Crystal, Case, Method, Remark, Surface stress component parallel to the 7.16 Å lattice vector (positive = tensile) [N/m], Surface stress τ transverse to the 7.16 Å unit-cell edge (τ > 0 tensile) [N/m], abs. shear surface stress (along the 7.16 Å cell axis) [N/m]
"freestanding Hf0.5Zr0.5O2 membrane with (101) faces and 8 cation layers, derived from the tetragonal P42/nmc polymorph", "hkl for a 3.6 × 3.6 × 5.2 Å cell, Hf/Zr planes alternating, 4 × (O → 2 F) per face per 45 Å²", r²SCAN+rVV10, not checked against measurements; it may have no barrier to the lower form; only metastable, -1.43, -0.34, 0.16